Relaxed structures from a DFT study of the reaction Ge-H* + SiH3(NiPr2) → Ge-SiH3* + HNiPr2 (ligand exchange on a hydrogen-ended surface) on Ge(111), with one H on each top Ge atom

They can include metastable forms and reference structures, such as a clean host or a free molecule. Learned potentials proposed many of the starting structures, and made any amorphous part.

A slab (C6Ge54H35NSi), relaxed in r2SCAN+rVV10 with the first 27 atoms held:
97
Lattice="11.9997 0 0 -5.9999 10.3921 0 0 0 27.5" pbc="T T F"
H 0 0 6
H 4 0 6
H 8 0 6
H -2 3.464 6
H 2 3.464 6
H 6 3.464 6
H -4 6.928 6
H 0 6.928 6
H 4 6.928 6
Ge 0 0 7.541
Ge 4 0 7.541
Ge 8 0 7.541
Ge -2 3.464 7.541
Ge 2 3.464 7.541
Ge 6 3.464 7.541
Ge -4 6.928 7.541
Ge 0 6.928 7.541
Ge 4 6.928 7.541
Ge 0 2.309 8.358
Ge 4 2.309 8.358
Ge 8 2.309 8.358
Ge -2 5.773 8.358
Ge 2 5.773 8.358
Ge 6 5.773 8.358
Ge -4 9.237 8.358
Ge 0 9.237 8.358
Ge 4 9.237 8.358
Ge 0.003 2.309 10.795
Ge 4 2.308 10.793
Ge 8.001 2.307 10.787
Ge -1.999 5.773 10.797
Ge 2.001 5.771 10.794
Ge 6.001 5.776 10.797
Ge -3.998 9.235 10.799
Ge 0.001 9.232 10.792
Ge 4.006 9.235 10.793
Ge 6.004 1.15 11.595
Ge 2.003 1.152 11.616
Ge 10.002 1.153 11.601
Ge 0.002 4.617 11.616
Ge 4.003 4.617 11.611
Ge 8.002 4.612 11.606
Ge -1.996 8.081 11.623
Ge 2.007 8.081 11.604
Ge 6.004 8.083 11.628
Ge 6.006 1.147 14.027
Ge 10.002 1.154 14.035
Ge 8 4.61 14.042
Ge 2.011 8.081 14.041
Ge 2.003 1.152 14.059
Ge 0.003 4.616 14.058
Ge 4.004 4.615 14.051
Ge -1.995 8.078 14.068
Ge 6.007 8.083 14.076
Ge -0.004 0.01 14.839
Ge 4.014 0.004 14.83
Ge 6.002 3.448 14.82
Ge 2.006 3.462 14.838
Ge 10 3.457 14.829
Ge 0.018 6.928 14.833
Ge 4.004 6.922 14.84
Ge 8.007 6.91 14.834
Ge 2.006 10.39 14.821
H 4.054 0.042 16.37
H 8.004 0.001 16.364
H 11.958 0.059 16.379
H 5.994 3.414 16.36
H 9.996 3.438 16.372
H 2.012 3.463 16.381
H 8.024 6.848 16.37
H 0.055 6.936 16.374
H 3.982 6.916 16.383
H -3.878 9.199 17.352
H -2.005 5.934 17.541
H 7.458 4.8 17.909
H 5.975 5.756 17.929
H 6.012 8.169 17.864
H -1.717 8.439 17.85
Si -4.681 8.586 18.435
C 6.674 5.196 18.556
C -1.89 5.826 18.622
H -0.825 5.725 18.845
H -2.382 4.9 18.923
C -1.699 8.293 18.932
H 6.13 4.356 18.995
N -3.915 7.183 19.072
H -0.656 8.185 19.235
C -2.476 7.047 19.331
H -2.095 9.193 19.409
H -4.962 9.668 19.427
C 7.264 6.095 19.64
H 5.432 7.2 20.037
H 7.947 5.489 20.246
H -2.342 6.905 20.416
C 6.179 6.615 20.579
H 5.656 5.782 21.055
H 6.608 7.246 21.359

A slab (C6Ge54H35NSi), relaxed in r2SCAN+rVV10 with the first 27 atoms held:
97
Lattice="11.9997 0 0 -5.9999 10.3921 0 0 0 27.5" pbc="T T F"
H 0 0 6
H 4 0 6
H 8 0 6
H -2 3.464 6
H 2 3.464 6
H 6 3.464 6
H -4 6.928 6
H 0 6.928 6
H 4 6.928 6
Ge 0 0 7.541
Ge 4 0 7.541
Ge 8 0 7.541
Ge -2 3.464 7.541
Ge 2 3.464 7.541
Ge 6 3.464 7.541
Ge -4 6.928 7.541
Ge 0 6.928 7.541
Ge 4 6.928 7.541
Ge 0 2.309 8.358
Ge 4 2.309 8.358
Ge 8 2.309 8.358
Ge -2 5.773 8.358
Ge 2 5.773 8.358
Ge 6 5.773 8.358
Ge -4 9.237 8.358
Ge 0 9.237 8.358
Ge 4 9.237 8.358
Ge 0.004 2.307 10.794
Ge 4.001 2.307 10.793
Ge 7.999 2.309 10.788
Ge -1.998 5.772 10.795
Ge 2.003 5.771 10.794
Ge 6.001 5.778 10.797
Ge -3.999 9.234 10.799
Ge 0.001 9.233 10.792
Ge 4.006 9.235 10.794
Ge 6.004 1.15 11.601
Ge 2.005 1.151 11.617
Ge 10 1.155 11.598
Ge 0.004 4.615 11.611
Ge 4.005 4.616 11.61
Ge 8.002 4.615 11.605
Ge -1.995 8.081 11.618
Ge 2.006 8.081 11.605
Ge 6.003 8.084 11.633
Ge 6.006 1.147 14.036
Ge 9.998 1.158 14.031
Ge 4.006 4.614 14.048
Ge 8.001 4.614 14.042
Ge 2.009 8.079 14.042
Ge 2.006 1.151 14.06
Ge 0.006 4.614 14.051
Ge -1.991 8.077 14.061
Ge 6.005 8.085 14.084
Ge -0.008 0.018 14.835
Ge -1.998 3.462 14.827
Ge 2.009 3.461 14.836
Ge 6.005 3.451 14.824
Ge -3.988 6.915 14.832
Ge 0.016 6.922 14.831
Ge 4 6.919 14.84
Ge -1.986 10.389 14.837
Ge 2.007 10.389 14.823
H 4.049 0.013 16.378
H 8.012 0 16.366
H 11.942 0.093 16.373
H 6.004 3.427 16.365
H 2.015 3.466 16.379
H 10.001 3.453 16.37
H -3.959 6.865 16.368
H 0.045 6.914 16.371
H 3.968 6.901 16.381
H -3.993 9.284 17.43
H 5.898 8.106 17.533
H -1.989 7.78 17.748
H 6.183 5.692 17.756
H 7.755 4.973 18.128
H -2.147 6.096 18.262
Si -5.01 8.701 18.344
C 6.792 5.261 18.555
C -1.917 7.106 18.607
H 6.289 4.356 18.905
H -0.882 7.121 18.958
H -5.601 9.837 19.111
N -4.29 7.471 19.307
H -2.584 9.683 19.391
H 4.958 7.089 19.559
C 6.964 6.265 19.696
C -2.878 7.552 19.71
C -2.516 8.951 20.201
C 5.608 6.621 20.303
H 7.56 5.783 20.48
H -2.764 6.867 20.558
H -1.489 8.973 20.569
H 5.099 5.723 20.659
H -3.182 9.267 21.006
H 5.726 7.313 21.139

A slab (C6Ge54H35NSi), relaxed in r2SCAN+rVV10 with the first 27 atoms held:
97
Lattice="11.9997 0 0 -5.9999 10.3921 0 0 0 27.5" pbc="T T F"
H 0 0 6
H 4 0 6
H 8 0 6
H -2 3.464 6
H 2 3.464 6
H 6 3.464 6
H -4 6.928 6
H 0 6.928 6
H 4 6.928 6
Ge 0 0 7.541
Ge 4 0 7.541
Ge 8 0 7.541
Ge -2 3.464 7.541
Ge 2 3.464 7.541
Ge 6 3.464 7.541
Ge -4 6.928 7.541
Ge 0 6.928 7.541
Ge 4 6.928 7.541
Ge 0 2.309 8.358
Ge 4 2.309 8.358
Ge 8 2.309 8.358
Ge -2 5.773 8.358
Ge 2 5.773 8.358
Ge 6 5.773 8.358
Ge -4 9.237 8.358
Ge 0 9.237 8.358
Ge 4 9.237 8.358
Ge 0.002 2.309 10.794
Ge 4.001 2.306 10.794
Ge 8.003 2.312 10.794
Ge -2.002 5.772 10.798
Ge 2 5.772 10.793
Ge 6.005 5.77 10.798
Ge -4 9.235 10.796
Ge 0 9.237 10.792
Ge 4 9.235 10.792
Ge 2.002 1.152 11.612
Ge 6.006 1.154 11.605
Ge 10.003 1.151 11.604
Ge 0.002 4.618 11.614
Ge 4.002 4.615 11.606
Ge 8.004 4.615 11.632
Ge -1.996 8.082 11.613
Ge 2 8.081 11.606
Ge 5.999 8.08 11.612
Ge 10.004 1.148 14.041
Ge 6.005 1.155 14.041
Ge 4.001 4.613 14.043
Ge 1.997 8.081 14.044
Ge 2.004 1.152 14.053
Ge 0.003 4.617 14.055
Ge 8.005 4.614 14.083
Ge -1.997 8.084 14.053
Ge 6 8.077 14.052
Ge 4.01 0.003 14.83
Ge -1.985 3.448 14.84
Ge 2.005 3.461 14.834
Ge 5.994 3.457 14.839
Ge -3.995 6.933 14.832
Ge 0.003 6.927 14.838
Ge 3.995 6.921 14.822
Ge -5.997 10.387 14.832
Ge 2.004 10.389 14.828
H -0.002 0.001 16.375
H 4.028 0.023 16.37
H -1.944 3.4 16.379
H 5.955 3.434 16.38
H 2.013 3.461 16.377
H 0.017 6.934 16.38
H 3.976 6.907 16.363
H -3.989 6.982 16.369
H 2.008 10.388 16.371
H 7.912 4.546 17.442
H 6.145 6.341 17.543
H -3.945 9.074 17.803
H -2.05 5.782 17.868
H -2.36 8.32 17.98
H 5.91 8.698 18.376
Si 8.672 5.305 18.466
H 4.45 7.721 18.504
C -3.183 8.786 18.529
C 6.23 6.548 18.622
C 5.467 7.839 18.882
H 4.511 5.292 19.045
N 7.669 6.614 18.963
H -2.802 9.696 19.001
H 6.055 4.445 19.159
C 5.553 5.394 19.36
H 9.042 4.353 19.552
C -3.744 7.817 19.571
H 5.393 8.06 19.949
H -1.82 6.943 20.098
H -4.533 8.329 20.125
H 5.578 5.568 20.439
C -2.666 7.439 20.583
H -2.274 8.334 21.07
H -3.064 6.77 21.346

A slab (C6Ge54H35NSi), relaxed in r2SCAN+rVV10 with the first 27 atoms held:
97
Lattice="11.9997 0 0 -5.9999 10.3921 0 0 0 27.5" pbc="T T F"
H 0 0 6
H 4 0 6
H 8 0 6
H -2 3.464 6
H 2 3.464 6
H 6 3.464 6
H -4 6.928 6
H 0 6.928 6
H 4 6.928 6
Ge 0 0 7.541
Ge 4 0 7.541
Ge 8 0 7.541
Ge -2 3.464 7.541
Ge 2 3.464 7.541
Ge 6 3.464 7.541
Ge -4 6.928 7.541
Ge 0 6.928 7.541
Ge 4 6.928 7.541
Ge 0 2.309 8.358
Ge 4 2.309 8.358
Ge 8 2.309 8.358
Ge -2 5.773 8.358
Ge 2 5.773 8.358
Ge 6 5.773 8.358
Ge -4 9.237 8.358
Ge 0 9.237 8.358
Ge 4 9.237 8.358
Ge 0.004 2.306 10.794
Ge 4 2.307 10.794
Ge 8.004 2.308 10.79
Ge -1.998 5.776 10.797
Ge 2.003 5.772 10.793
Ge 6.003 5.773 10.796
Ge -3.997 9.233 10.799
Ge -0.002 9.235 10.794
Ge 4.003 9.235 10.793
Ge 2.003 1.15 11.616
Ge 6.006 1.154 11.6
Ge 10.004 1.151 11.607
Ge 0.004 4.616 11.604
Ge 4.003 4.616 11.609
Ge 8.005 4.614 11.607
Ge -1.996 8.082 11.631
Ge 2.001 8.083 11.602
Ge 6.002 8.08 11.618
Ge 10.007 1.149 14.046
Ge 6.01 1.156 14.036
Ge 0.008 4.615 14.041
Ge 4.003 4.615 14.048
Ge 8.007 4.614 14.046
Ge 2.001 8.082 14.038
Ge 2.004 1.149 14.059
Ge -1.995 8.081 14.082
Ge 6.001 8.076 14.062
Ge 4.018 0.011 14.835
Ge -1.989 3.459 14.824
Ge 2.005 3.46 14.832
Ge 6.007 3.46 14.828
Ge 0.015 6.918 14.835
Ge 3.994 6.923 14.827
Ge 8.001 6.915 14.837
Ge -5.997 10.387 14.841
Ge 2.006 10.389 14.826
H 11.984 0.007 16.383
H 4.058 0.07 16.375
H 6.003 3.45 16.371
H -1.97 3.457 16.366
H 2.004 3.466 16.375
H 0.053 6.894 16.376
H 3.96 6.92 16.366
H 7.977 6.866 16.375
H 2.004 10.387 16.369
H -1.893 8.008 17.521
H 7.991 4.767 17.634
H -3.963 9.284 17.63
H 5.901 7.959 17.909
H 5.919 6.195 17.968
Si -2.985 8.478 18.409
H -2.088 5.948 18.627
C 5.821 7.096 18.576
C 8.248 4.624 18.685
H 8.865 3.727 18.766
H 4.822 7.106 19.02
N -3.749 7.086 19.058
H 7.326 4.439 19.241
C -2.997 5.836 19.229
H -2.376 9.41 19.407
C 6.905 7.15 19.65
H -5.188 9.3 19.954
H 6.794 6.269 20.29
C 6.734 8.379 20.539
C -2.567 5.614 20.68
H -1.957 4.712 20.771
H -1.985 6.462 21.043
H 5.749 8.378 21.011
H 8.566 5.492 21.335
H -4.503 8.405 21.319

A slab (Ge54H20Si), relaxed in r2SCAN+rVV10 with the first 27 atoms held:
75
Lattice="11.9997 0 0 -5.9999 10.3921 0 0 0 27.5" pbc="T T F"
H 0 0 6
H 4 0 6
H 8 0 6
H -2 3.464 6
H 2 3.464 6
H 6 3.464 6
H -4 6.928 6
H 0 6.928 6
H 4 6.928 6
Ge 0 0 7.541
Ge 4 0 7.541
Ge 8 0 7.541
Ge -2 3.464 7.541
Ge 2 3.464 7.541
Ge 6 3.464 7.541
Ge -4 6.928 7.541
Ge 0 6.928 7.541
Ge 4 6.928 7.541
Ge 0 2.309 8.358
Ge 4 2.309 8.358
Ge 8 2.309 8.358
Ge -2 5.773 8.358
Ge 2 5.773 8.358
Ge 6 5.773 8.358
Ge -4 9.237 8.358
Ge 0 9.237 8.358
Ge 4 9.237 8.358
Ge 0.002 2.308 10.795
Ge 4.001 2.308 10.795
Ge 8.002 2.308 10.794
Ge -1.998 5.772 10.794
Ge 2.002 5.771 10.795
Ge 6.001 5.772 10.794
Ge -3.998 9.236 10.794
Ge 0.002 9.236 10.794
Ge 4.002 9.236 10.794
Ge 2.003 1.152 11.613
Ge 6.003 1.152 11.611
Ge 10.003 1.153 11.611
Ge 0.003 4.616 11.613
Ge 4.003 4.616 11.613
Ge 8.003 4.616 11.61
Ge -1.996 8.08 11.61
Ge 2.004 8.08 11.61
Ge 6.003 8.081 11.609
Ge 6.005 1.151 14.05
Ge 8.004 4.62 14.05
Ge -2 8.077 14.05
Ge 2.004 8.079 14.049
Ge 6.009 8.077 14.049
Ge 2.004 1.151 14.054
Ge 10.004 1.151 14.05
Ge 0.004 4.616 14.054
Ge 4.004 4.615 14.054
Ge -1.996 3.46 14.833
Ge 2.005 3.46 14.836
Ge 6.007 3.46 14.834
Ge 0.005 6.925 14.833
Ge 4.007 6.925 14.833
Ge -5.995 10.386 14.835
Ge -1.994 10.386 14.833
Ge 2.006 10.388 14.833
Ge -3.994 6.924 14.863
H -1.995 3.456 16.376
H 2.007 3.459 16.378
H 6.007 3.452 16.376
H 0.014 6.926 16.375
H 4.007 6.926 16.376
H -5.999 10.389 16.376
H -1.99 10.386 16.375
H 2.008 10.387 16.375
Si -3.989 6.926 17.243
H -2.686 6.424 17.747
H -4.204 8.307 17.745
H 6.924 6.051 17.753

A slab (Ge54H20Si), relaxed in r2SCAN+rVV10 with the first 27 atoms held:
75
Lattice="11.9997 0 0 -5.9999 10.3921 0 0 0 27.5" pbc="T T F"
H 0 0 6
H 4 0 6
H 8 0 6
H -2 3.464 6
H 2 3.464 6
H 6 3.464 6
H -4 6.928 6
H 0 6.928 6
H 4 6.928 6
Ge 0 0 7.541
Ge 4 0 7.541
Ge 8 0 7.541
Ge -2 3.464 7.541
Ge 2 3.464 7.541
Ge 6 3.464 7.541
Ge -4 6.928 7.541
Ge 0 6.928 7.541
Ge 4 6.928 7.541
Ge 0 2.309 8.358
Ge 4 2.309 8.358
Ge 8 2.309 8.358
Ge -2 5.773 8.358
Ge 2 5.773 8.358
Ge 6 5.773 8.358
Ge -4 9.237 8.358
Ge 0 9.237 8.358
Ge 4 9.237 8.358
Ge 0.003 2.308 10.795
Ge 4.002 2.308 10.795
Ge 8.002 2.308 10.794
Ge -1.997 5.772 10.794
Ge 2.002 5.772 10.795
Ge 6.002 5.772 10.794
Ge -3.997 9.236 10.794
Ge 0.003 9.236 10.794
Ge 4.003 9.236 10.794
Ge 2.004 1.152 11.613
Ge 6.004 1.153 11.61
Ge 10.003 1.153 11.61
Ge 0.004 4.617 11.613
Ge 4.004 4.617 11.612
Ge 8.004 4.617 11.61
Ge -1.996 8.081 11.609
Ge 2.004 8.081 11.61
Ge 6.004 8.081 11.61
Ge 6.006 1.151 14.049
Ge 10.006 1.152 14.049
Ge -2 8.077 14.048
Ge 2.006 8.08 14.05
Ge 6.011 8.076 14.049
Ge 2.006 1.151 14.053
Ge 0.006 4.616 14.053
Ge 4.006 4.616 14.053
Ge 8.006 4.621 14.05
Ge -1.994 3.461 14.833
Ge 2.007 3.46 14.835
Ge 6.008 3.46 14.833
Ge 0.005 6.926 14.833
Ge 4.009 6.925 14.833
Ge -5.993 10.387 14.832
Ge -1.992 10.386 14.833
Ge 2.007 10.388 14.831
Ge -3.993 6.924 14.866
H -1.994 3.457 16.376
H 2.01 3.459 16.377
H 6.01 3.453 16.375
H 0.013 6.928 16.375
H 4.011 6.927 16.375
H -5.997 10.389 16.374
H -1.987 10.383 16.375
H 2.01 10.388 16.373
Si -3.98 6.936 17.245
H -2.683 6.416 17.743
H -4.167 8.323 17.738
H 6.922 6.082 17.764

A slab (Ge54H20Si), relaxed in r2SCAN+rVV10 with the first 27 atoms held:
75
Lattice="11.9997 0 0 -5.9999 10.3921 0 0 0 27.5" pbc="T T F"
H 0 0 6
H 4 0 6
H 8 0 6
H -2 3.464 6
H 2 3.464 6
H 6 3.464 6
H -4 6.928 6
H 0 6.928 6
H 4 6.928 6
Ge 0 0 7.541
Ge 4 0 7.541
Ge 8 0 7.541
Ge -2 3.464 7.541
Ge 2 3.464 7.541
Ge 6 3.464 7.541
Ge -4 6.928 7.541
Ge 0 6.928 7.541
Ge 4 6.928 7.541
Ge 0 2.309 8.358
Ge 4 2.309 8.358
Ge 8 2.309 8.358
Ge -2 5.773 8.358
Ge 2 5.773 8.358
Ge 6 5.773 8.358
Ge -4 9.237 8.358
Ge 0 9.237 8.358
Ge 4 9.237 8.358
Ge 0.002 2.308 10.795
Ge 4.001 2.308 10.795
Ge 8.002 2.308 10.794
Ge -1.998 5.772 10.794
Ge 2.002 5.771 10.795
Ge 6.001 5.772 10.794
Ge -3.998 9.236 10.794
Ge 0.002 9.236 10.794
Ge 4.001 9.236 10.794
Ge 2.003 1.152 11.612
Ge 6.003 1.153 11.61
Ge 10.003 1.152 11.61
Ge 0.003 4.616 11.612
Ge 4.003 4.616 11.613
Ge 8.003 4.616 11.609
Ge -1.997 8.081 11.609
Ge 2.003 8.08 11.609
Ge 6.003 8.081 11.609
Ge 6.005 1.152 14.049
Ge 10.004 1.151 14.049
Ge 8.004 4.621 14.049
Ge -2 8.077 14.049
Ge 2.004 8.08 14.049
Ge 6.009 8.077 14.049
Ge 2.004 1.151 14.053
Ge 0.003 4.616 14.053
Ge 4.004 4.616 14.053
Ge -1.996 3.46 14.832
Ge 2.005 3.46 14.834
Ge 6.007 3.46 14.833
Ge 0.005 6.926 14.832
Ge 4.007 6.925 14.832
Ge -5.995 10.386 14.833
Ge -1.994 10.387 14.832
Ge 2.006 10.388 14.832
Ge -3.994 6.924 14.862
H -1.993 3.453 16.374
H 2.008 3.459 16.376
H 6.009 3.455 16.375
H 0.01 6.927 16.375
H 4.003 6.926 16.374
H -5.997 10.386 16.376
H -1.987 10.39 16.374
H 2.008 10.387 16.374
Si -3.989 6.922 17.24
H -2.827 6.146 17.744
H 6.76 6.302 17.748
H -3.899 8.314 17.748

A slab (Ge54H20Si), relaxed in r2SCAN+rVV10 with the first 27 atoms held:
75
Lattice="11.9997 0 0 -5.9999 10.3921 0 0 0 27.5" pbc="T T F"
H 0 0 6
H 4 0 6
H 8 0 6
H -2 3.464 6
H 2 3.464 6
H 6 3.464 6
H -4 6.928 6
H 0 6.928 6
H 4 6.928 6
Ge 0 0 7.541
Ge 4 0 7.541
Ge 8 0 7.541
Ge -2 3.464 7.541
Ge 2 3.464 7.541
Ge 6 3.464 7.541
Ge -4 6.928 7.541
Ge 0 6.928 7.541
Ge 4 6.928 7.541
Ge 0 2.309 8.358
Ge 4 2.309 8.358
Ge 8 2.309 8.358
Ge -2 5.773 8.358
Ge 2 5.773 8.358
Ge 6 5.773 8.358
Ge -4 9.237 8.358
Ge 0 9.237 8.358
Ge 4 9.237 8.358
Ge 0.002 2.307 10.795
Ge 4.002 2.307 10.795
Ge 8.002 2.306 10.794
Ge -1.997 5.77 10.794
Ge 2.002 5.77 10.795
Ge 6.002 5.77 10.794
Ge -3.998 9.235 10.794
Ge 0.002 9.235 10.794
Ge 4.001 9.234 10.794
Ge 2.004 1.151 11.612
Ge 6.004 1.151 11.61
Ge 10.003 1.151 11.61
Ge 0.004 4.615 11.613
Ge 4.004 4.615 11.613
Ge 8.003 4.615 11.61
Ge -1.997 8.079 11.61
Ge 2.003 8.079 11.611
Ge 6.003 8.079 11.609
Ge 6.005 1.149 14.05
Ge 10.005 1.149 14.05
Ge 8.005 4.618 14.049
Ge -2 8.075 14.049
Ge 6.009 8.075 14.049
Ge 2.005 1.149 14.052
Ge 0.005 4.613 14.053
Ge 4.006 4.613 14.053
Ge 2.005 8.077 14.05
Ge -1.995 3.458 14.833
Ge 2.007 3.457 14.835
Ge 6.008 3.458 14.834
Ge 0.004 6.923 14.833
Ge 4.007 6.923 14.834
Ge -5.994 10.384 14.833
Ge -1.993 10.385 14.832
Ge 2.006 10.385 14.832
Ge -3.995 6.921 14.863
H -1.991 3.45 16.375
H 2.009 3.455 16.377
H 6.012 3.454 16.376
H 0.008 6.922 16.376
H 4.003 6.923 16.376
H -5.992 10.384 16.375
H -1.988 10.387 16.374
H 2.008 10.384 16.374
Si -3.995 6.919 17.243
H -2.861 6.104 17.748
H 6.732 6.344 17.75
H -3.856 8.308 17.747
